Relaxed structures from a DFT study of Be on Si's site at the perfect screw dislocation in Si (Fd-3m)

They can include metastable forms and reference structures, such as a clean host or a free molecule. Learned potentials proposed many of the starting structures, and made any amorphous part.

The defect in the dipole's cell (BeSi575), relaxed in r2SCAN:
576
Lattice="20.3435 -18.8596 1.9249 19.8426 18.8596 -1.9245 0 0 15.3992" pbc="T T T"
Si 28.892 9.824 -0.952
Si 13.282 8.96 -0.694
Si 26.66 9.076 -0.732
Si 13.28 6.605 -0.629
Si 15.501 9.77 -0.552
Si 24.407 13.012 -0.571
Si 17.768 5.876 -0.463
Si 24.449 5.926 -0.533
Si 19.987 6.683 -0.452
Si 19.973 9.04 -0.492
Si 22.195 9.846 -0.534
Si 15.494 12.128 -0.518
Si 22.184 12.205 -0.481
Si 17.712 12.932 -0.44
Si 17.801 3.521 -0.324
Si 17.684 15.287 -0.306
Si 19.895 16.103 -0.285
Si 13.578 -0.45 0.048
Si 15.746 0.364 -0.032
Si 32.179 0.371 0.018
Si 39.022 0.384 0.015
Si 19.821 18.455 -0.039
Si 5.582 0.439 0.084
Si 29.065 0.533 0.332
Si 24.684 -3.501 0.375
Si 13.511 -2.808 0.359
Si 5.478 2.782 0.36
Si 34.508 3.485 0.405
Si 26.922 -2.697 0.52
Si 11.323 -3.696 0.645
Si 32.272 2.696 0.563
Si 7.713 3.503 0.608
Si 11.309 -6.014 0.721
Si 7.708 5.877 0.701
Si 29.148 -6.675 0.824
Si 30.021 6.687 0.853
Si 30.024 9.043 0.926
Si 9.055 -6.677 1.047
Si 9.925 6.646 1.045
Si 9.926 9.01 0.963
Si 31.356 -5.893 1.176
Si 31.333 -3.517 1.239
Si 27.769 3.687 1.244
Si 27.774 6.009 1.172
Si 12.161 9.757 1.186
Si 25.547 9.854 1.24
Si 12.208 2.675 1.347
Si 14.413 5.841 1.342
Si 25.542 12.219 1.304
Si 6.756 -2.663 1.381
Si 16.635 6.644 1.437
Si 23.331 6.709 1.402
Si 16.625 9 1.389
Si 23.32 9.067 1.374
Si 18.845 9.806 1.433
Si 14.371 12.914 1.393
Si 4.536 -3.485 1.504
Si 33.56 -2.798 1.536
Si 25.592 2.793 1.519
Si 14.431 3.483 1.488
Si 21.111 5.905 1.48
Si 18.831 12.162 1.479
Si 21.049 12.969 1.468
Si 10.287 -0.547 1.605
Si 18.929 2.736 1.633
Si 21.141 3.548 1.608
Si 21.016 15.323 1.611
Si 33.426 -0.449 1.834
Si 25.611 0.429 1.795
Si 16.798 -0.429 1.949
Si 23.418 -0.383 1.882
Si 2.174 0.414 1.911
Si 12.409 0.353 1.882
Si 19.008 0.386 1.895
Si 35.667 0.365 1.929
Si 6.666 -0.34 2.03
Si 19.137 -16.125 2.187
Si 21.353 -15.309 2.206
Si 21.304 -3.536 2.196
Si 16.845 -2.781 2.181
Si 23.523 -2.723 2.238
Si 21.339 -12.954 2.334
Si 19.1 -6.695 2.334
Si 21.322 -5.891 2.341
Si 14.629 -3.583 2.289
Si 35.637 2.708 2.279
Si 4.351 3.57 2.286
Si 16.878 -12.214 2.378
Si 23.561 -12.152 2.407
Si 16.878 -9.855 2.425
Si 23.566 -9.793 2.437
Si 19.101 -9.053 2.38
Si 14.639 -5.937 2.42
Si 14.65 -13.012 2.474
Si 25.8 -6.631 2.505
Si 10.154 -2.769 2.514
Si 12.417 -9.079 2.627
Si 25.787 -8.988 2.572
Si 12.421 -6.732 2.633
Si 28.063 -3.5 2.572
Si 31.147 3.525 2.589
Si 28.037 -5.869 2.692
Si 8.811 2.863 2.655
Si 31.15 5.881 2.716
Si 28.851 0.583 2.843
Si 8.704 0.558 2.933
Si 28.894 9.84 2.905
Si 7.932 -5.86 3.039
Si 11.06 5.844 3.039
Si 32.502 -6.75 3.097
Si 28.907 2.888 3.101
Si 26.663 9.082 3.145
Si 7.942 -3.492 3.157
Si 30.266 -2.77 3.213
Si 11.062 3.478 3.18
Si 13.286 6.629 3.226
Si 26.667 6.725 3.155
Si 13.277 8.99 3.16
Si 24.448 5.931 3.323
Si 15.502 9.779 3.297
Si 22.191 9.84 3.314
Si 15.49 12.137 3.33
Si 24.402 13.002 3.268
Si 34.697 -3.587 3.45
Si 24.469 3.573 3.444
Si 17.762 5.869 3.385
Si 19.982 6.677 3.394
Si 19.97 9.035 3.356
Si 22.181 12.198 3.367
Si 17.708 12.94 3.411
Si 3.383 -2.718 3.487
Si 15.573 2.697 3.47
Si 17.791 3.512 3.52
Si 17.68 15.297 3.549
Si 36.909 -2.785 3.56
Si 22.261 2.766 3.552
Si 19.891 16.107 3.571
Si 26.806 -0.338 3.711
Si 3.225 -0.379 3.825
Si 20.139 -0.401 3.837
Si 36.848 -0.432 3.801
Si 15.619 0.356 3.824
Si 22.34 0.415 3.799
Si 39.058 0.384 3.844
Si 19.813 18.457 3.84
Si 13.391 -0.457 3.929
Si 5.394 0.433 3.901
Si 32.506 0.366 3.896
Si 22.481 -16.097 4.104
Si 18.017 -15.343 4.146
Si 17.968 -3.565 4.119
Si 20.183 -2.752 4.092
Si 24.657 -3.487 4.231
Si 13.497 -2.8 4.208
Si 30.397 -0.557 4.163
Si 5.464 2.791 4.211
Si 18.001 -12.986 4.282
Si 24.682 -12.936 4.334
Si 20.223 -12.18 4.269
Si 20.222 -9.822 4.308
Si 22.446 -9.018 4.347
Si 15.764 -6.718 4.332
Si 22.447 -6.658 4.293
Si 17.984 -5.919 4.253
Si 26.878 -2.669 4.348
Si 34.512 3.496 4.267
Si 13.54 -12.225 4.446
Si 15.762 -9.074 4.367
Si 24.671 -5.851 4.385
Si 32.291 2.692 4.41
Si 26.907 -12.157 4.503
Si 13.543 -9.874 4.507
Si 26.911 -9.802 4.513
Si 11.262 -3.519 4.46
Si 7.652 3.678 4.494
Si 11.268 -5.893 4.557
Si 7.667 5.997 4.566
Si 29.15 -6.693 4.684
Si 30.017 6.674 4.702
Si 29.141 -9.052 4.759
Si 9.929 9.016 4.815
Si 30.02 9.034 4.773
Si 9.051 -6.658 4.905
Si 9.921 6.658 4.89
Si 31.401 -6.027 5.012
Si 27.801 5.905 5.039
Si 31.41 -3.707 5.085
Si 27.808 3.535 5.133
Si 12.159 9.766 5.062
Si 25.531 9.878 5.09
Si 6.763 -2.695 5.204
Si 12.219 2.646 5.224
Si 14.413 5.828 5.19
Si 16.625 8.999 5.238
Si 23.314 9.067 5.224
Si 25.528 12.231 5.157
Si 4.54 -3.501 5.344
Si 14.441 3.466 5.343
Si 21.104 5.905 5.328
Si 16.635 6.639 5.288
Si 23.322 6.709 5.252
Si 18.847 9.806 5.282
Si 18.833 12.165 5.327
Si 14.375 12.91 5.255
Si 21.053 12.972 5.318
Si 33.589 -2.812 5.387
Si 25.585 2.788 5.376
Si 8.681 0.527 5.457
Si 18.919 2.736 5.478
Si 21.131 3.549 5.455
Si 21.021 15.33 5.461
Si 25.696 0.441 5.642
Si 33.658 -0.454 5.725
Si 6.558 -0.373 5.738
Si 16.8 -0.432 5.748
Si 23.475 -0.374 5.745
Si 18.995 0.384 5.714
Si 2.178 0.412 5.811
Si 35.819 0.362 5.793
Si 12.308 0.323 5.876
Si 19.151 -16.126 6.033
Si 16.839 -2.782 6.021
Si 21.365 -15.316 6.052
Si 14.625 -3.588 6.133
Si 21.302 -3.53 6.053
Si 23.518 -2.717 6.1
Si 35.666 2.704 6.12
Si 4.348 3.568 6.142
Si 21.348 -12.96 6.183
Si 16.882 -12.207 6.231
Si 19.102 -9.048 6.233
Si 19.1 -6.692 6.189
Si 21.321 -5.886 6.194
Si 14.66 -13.006 6.334
Si 23.568 -12.159 6.257
Si 16.88 -9.849 6.278
Si 23.565 -9.803 6.286
Si 25.79 -6.66 6.349
Si 14.638 -5.942 6.261
Si 12.41 -9.077 6.45
Si 25.793 -9.023 6.415
Si 12.412 -6.721 6.435
Si 28.014 -3.51 6.394
Si 8.817 2.749 6.362
Si 31.12 3.491 6.448
Si 28.014 -5.877 6.536
Si 10.164 -2.879 6.507
Si 31.135 5.861 6.563
Si 30.358 -0.587 6.666
Si 10.269 -0.574 6.782
Si 28.89 9.828 6.751
Si 7.916 -5.856 6.898
Si 30.257 -2.897 6.926
Si 11.043 5.837 6.881
Si 32.501 -6.741 6.998
Si 7.913 -3.491 7.036
Si 11.03 3.47 7.001
Si 26.653 6.738 6.964
Si 13.283 8.957 7.006
Si 26.656 9.085 6.971
Si 28.909 2.768 7.067
Si 13.281 6.602 7.071
Si 15.5 9.769 7.149
Si 24.407 13.011 7.13
Si 17.77 5.874 7.237
Si 24.442 5.93 7.168
Si 19.989 6.68 7.249
Si 19.974 9.038 7.208
Si 22.195 9.844 7.167
Si 15.492 12.129 7.186
Si 22.183 12.203 7.22
Si 34.698 -3.596 7.312
Si 3.398 -2.721 7.333
Si 15.591 2.704 7.33
Si 24.459 3.575 7.295
Si 17.708 12.934 7.264
Si 36.905 -2.785 7.422
Si 22.248 2.767 7.398
Si 17.803 3.519 7.376
Si 17.675 15.29 7.404
Si 19.887 16.104 7.423
Si 32.381 0.318 7.588
Si 22.299 0.414 7.622
Si 3.344 -0.379 7.692
Si 13.583 -0.45 7.746
Si 20.094 -0.403 7.676
Si 26.661 -0.378 7.681
Si 36.862 -0.436 7.705
Si 15.753 0.363 7.666
Si 39.047 0.384 7.723
Si 19.806 18.453 7.685
Si 5.575 0.437 7.788
Si 20.168 -2.753 7.942
Si 22.477 -16.095 7.966
Si 18.032 -15.338 7.993
Si 17.955 -3.562 7.968
Si 28.769 0.543 7.952
Si 18.01 -12.983 8.129
Si 20.228 -12.18 8.115
Si 22.442 -6.666 8.142
Si 17.973 -5.918 8.103
Si 24.65 -3.51 8.081
Si 13.513 -2.807 8.058
Si 5.475 2.78 8.061
Si 34.515 3.474 8.099
Si 24.684 -12.936 8.194
Si 20.224 -9.824 8.156
Si 15.754 -9.076 8.218
Si 22.445 -9.023 8.195
Si 15.752 -6.719 8.184
Si 24.664 -5.869 8.232
Si 26.867 -2.703 8.223
Si 32.298 2.649 8.224
Si 13.524 -12.221 8.296
Si 11.324 -3.694 8.345
Si 7.711 3.5 8.308
Si 26.901 -12.139 8.402
Si 13.526 -9.857 8.354
Si 26.907 -9.789 8.391
Si 11.31 -6.012 8.421
Si 7.706 5.873 8.401
Si 29.143 -6.685 8.528
Si 29.143 -9.048 8.61
Si 30.016 6.679 8.553
Si 30.023 9.038 8.626
Si 9.055 -6.674 8.748
Si 9.923 6.64 8.745
Si 9.923 9.002 8.663
Si 31.358 -5.919 8.874
Si 27.757 3.691 8.944
Si 27.766 6.01 8.872
Si 12.158 9.749 8.887
Si 25.547 9.854 8.946
Si 31.342 -3.551 8.967
Si 12.208 2.675 9.047
Si 14.413 5.84 9.043
Si 25.543 12.219 9.006
Si 6.755 -2.663 9.082
Si 16.636 6.642 9.137
Si 23.331 6.708 9.107
Si 16.624 8.999 9.09
Si 23.32 9.066 9.076
Si 18.845 9.804 9.133
Si 14.362 12.909 9.1
Si 4.535 -3.486 9.206
Si 33.565 -2.807 9.235
Si 25.575 2.793 9.223
Si 14.431 3.482 9.189
Si 21.112 5.903 9.182
Si 18.831 12.16 9.18
Si 21.049 12.967 9.169
Si 10.289 -0.546 9.304
Si 18.93 2.735 9.336
Si 21.142 3.546 9.315
Si 21.014 15.321 9.313
Si 33.457 -0.462 9.535
Si 25.506 0.433 9.521
Si 23.345 -0.384 9.604
Si 2.163 0.41 9.626
Si 12.413 0.353 9.581
Si 19.012 0.386 9.603
Si 35.674 0.357 9.626
Si 16.801 -0.429 9.653
Si 6.665 -0.34 9.732
Si 19.146 -16.123 9.89
Si 21.357 -15.309 9.907
Si 21.291 -3.541 9.901
Si 16.845 -2.782 9.883
Si 23.502 -2.726 9.944
Si 21.342 -12.954 10.035
Si 19.094 -6.699 10.035
Si 21.314 -5.895 10.043
Si 14.63 -3.583 9.989
Si 35.641 2.703 9.977
Si 4.347 3.566 9.988
Si 16.878 -12.218 10.077
Si 23.561 -12.155 10.107
Si 16.877 -9.859 10.125
Si 23.564 -9.797 10.136
Si 19.099 -9.056 10.08
Si 14.638 -5.938 10.12
Si 14.655 -13.022 10.17
Si 25.791 -6.641 10.202
Si 10.156 -2.768 10.213
Si 12.416 -9.082 10.327
Si 25.783 -8.995 10.271
Si 12.421 -6.734 10.333
Si 28.042 -3.511 10.258
Si 31.152 3.485 10.265
Si 28.024 -5.877 10.389
Si 28.813 0.549 10.437
Si 8.81 2.863 10.355
Si 31.152 5.851 10.402
Si 8.705 0.558 10.632
Si 28.894 9.838 10.604
Si 7.932 -5.859 10.739
Si 11.059 5.842 10.739
Si 32.497 -6.762 10.804
Si 28.911 2.848 10.773
Si 26.667 9.075 10.849
Si 7.944 -3.491 10.857
Si 30.24 -2.772 10.887
Si 11.061 3.476 10.88
Si 13.284 6.628 10.927
Si 26.673 6.715 10.863
Si 13.275 8.99 10.863
Si 24.45 5.93 11.029
Si 15.5 9.777 10.998
Si 22.192 9.839 11.015
Si 15.487 12.134 11.033
Si 24.404 13.001 10.969
Si 17.762 5.867 11.086
Si 19.982 6.676 11.096
Si 19.971 9.033 11.056
Si 22.182 12.196 11.067
Si 17.705 12.939 11.112
Si 34.672 -3.594 11.164
Si 3.382 -2.719 11.189
Si 15.574 2.696 11.171
Si 17.791 3.511 11.223
Si 24.477 3.575 11.155
Si 17.673 15.296 11.25
Si 36.885 -2.786 11.272
Si 22.266 2.766 11.262
Si 19.886 16.105 11.271
Si 26.789 -0.343 11.377
Si 3.226 -0.38 11.531
Si 36.781 -0.437 11.537
Si 15.62 0.355 11.527
Si 22.332 0.416 11.533
Si 19.803 18.455 11.543
Si 13.392 -0.457 11.63
Si 20.134 -0.4 11.56
Si 32.411 0.335 11.55
Si 5.394 0.433 11.604
Si 39.013 0.377 11.571
Si 22.477 -16.099 11.809
Si 18.016 -15.346 11.846
Si 17.967 -3.566 11.823
Si 20.181 -2.752 11.799
Si 30.294 -0.572 11.823
Si 24.657 -3.492 11.926
Si 13.498 -2.8 11.908
Si 5.463 2.79 11.913
Si 18.002 -12.988 11.981
Si 24.679 -12.941 12.035
Si 20.222 -12.182 11.969
Si 20.221 -9.824 12.008
Si 22.445 -9.021 12.047
Si 15.763 -6.721 12.033
Si 22.445 -6.661 11.991
Si 17.983 -5.921 11.955
Si 26.876 -2.67 12.045
Si 34.497 3.488 11.959
Si 13.537 -12.235 12.14
Si 15.76 -9.078 12.066
Si 24.668 -5.855 12.083
Si 32.281 2.669 12.105
Si 26.904 -12.164 12.204
Si 13.541 -9.882 12.205
Si 26.906 -9.811 12.212
Si 11.263 -3.519 12.159
Si 7.652 3.678 12.195
Si 11.269 -5.893 12.257
Si 7.667 5.996 12.267
Si 29.14 -6.711 12.377
Si 30.024 6.664 12.391
Si 29.135 -9.064 12.458
Si 9.928 9.015 12.516
Si 30.022 9.027 12.467
Si 9.051 -6.659 12.605
Si 9.921 6.658 12.591
Si 31.382 -6.034 12.71
Si 27.819 5.873 12.739
Si 31.344 -3.722 12.785
Si 27.845 3.49 12.833
Si 12.155 9.772 12.764
Si 25.533 9.876 12.791
Si 6.766 -2.694 12.902
Si 12.218 2.646 12.924
Si 14.412 5.828 12.89
Si 16.625 8.998 12.937
Si 23.315 9.068 12.925
Si 25.529 12.23 12.858
Si 4.543 -3.502 13.043
Si 14.439 3.466 13.042
Si 21.105 5.907 13.03
Si 16.634 6.638 12.987
Si 23.323 6.71 12.956
Si 18.847 9.805 12.981
Si 18.835 12.163 13.024
Si 14.369 12.91 12.954
Si 21.055 12.972 13.015
Si 33.529 -2.834 13.1
Si 25.611 2.779 13.079
Si 8.685 0.528 13.154
Si 18.921 2.737 13.181
Si 21.133 3.551 13.159
Si 21.026 15.328 13.156
Si 6.563 -0.372 13.437
Si 18.991 0.385 13.427
Si 25.777 0.436 13.358
Si 33.447 -0.485 13.452
Si 16.797 -0.433 13.455
Si 23.527 -0.371 13.464
Si 35.675 0.345 13.536
Si 2.173 0.412 13.513
Si 12.306 0.323 13.575
Si 19.139 -16.13 13.737
Si 16.838 -2.782 13.723
Si 21.357 -15.321 13.755
Si 14.624 -3.589 13.834
Si 21.312 -3.527 13.755
Si 23.535 -2.715 13.802
Si 35.631 2.696 13.825
Si 4.347 3.569 13.843
Si 21.343 -12.964 13.883
Si 16.878 -12.21 13.928
Si 19.103 -9.048 13.933
Si 19.103 -6.691 13.889
Si 21.326 -5.884 13.895
Si 14.656 -13.012 14.029
Si 23.565 -12.162 13.958
Si 16.88 -9.851 13.978
Si 23.565 -9.804 13.986
Si 25.794 -6.661 14.043
Si 14.638 -5.943 13.961
Si 12.41 -9.08 14.147
Si 25.793 -9.024 14.114
Si 12.412 -6.723 14.134
Si 28.051 -3.51 14.072
Be 30.312 -0.641 14.146
Si 8.819 2.749 14.061
Si 31.139 3.52 14.143
Si 28.019 -5.871 14.228
Si 10.164 -2.88 14.206
Si 31.145 5.879 14.26
Si 10.269 -0.575 14.481
Si 7.916 -5.856 14.597
Si 30.27 -2.754 14.613
Si 11.043 5.838 14.582
Si 32.491 -6.733 14.699
Si 7.914 -3.492 14.735
Si 11.03 3.471 14.702
Si 26.664 6.725 14.658
Si 28.961 2.752 14.793
Si 34.682 -3.595 15.011
Si 3.402 -2.72 15.029
Si 15.589 2.704 15.029
Si 24.472 3.569 14.99
Si 36.893 -2.789 15.121
Si 22.259 2.767 15.097
Si 22.327 0.414 15.324
Si 3.353 -0.377 15.385
Si 20.112 -0.401 15.379
Si 26.873 -0.374 15.373
Si 36.82 -0.44 15.397
Si 20.175 -2.75 15.641
Si 22.475 -16.095 15.666
Si 18.011 -15.35 15.693
Si 17.96 -3.559 15.668
Si 17.998 -12.991 15.828
Si 20.221 -12.184 15.815
Si 22.452 -6.661 15.841
Si 17.977 -5.915 15.803
Si 24.684 -12.935 15.894
Si 20.223 -9.825 15.855
Si 15.758 -9.071 15.917
Si 22.447 -9.021 15.894
Si 15.756 -6.716 15.883
Si 24.68 -5.862 15.93
Si 13.532 -12.211 15.992
Si 26.902 -12.136 16.102
Si 13.53 -9.849 16.052
Si 26.909 -9.785 16.091
Si 29.145 -9.04 16.31
